Simulation summary

At the non-SCC DFTB (tight binding) level, α-quartz silica ((0001) plane strained biaxially by -1%) shows a lowest zone-center optical phonon frequency (negative if imaginary) of 115.6 cm-1.
At the DFT-LDA level, Al2SbBi in P4mm, no. 99 shows a formation energy per atom of 0.1 eV per atom.
At the PET-MAD-S 1.6 (machine-learned potential) level, CsCl-type ruthenium monosilicide shows an atomic volume of 12 Å^3/atom.
At the PET-OMat-S (machine-learned potential) level, ZrVN2 in R-3m (remark: without LO-TO splitting) shows a highest phonon wavenumber at q = 0 (without LO–TO splitting) of 561 cm-1.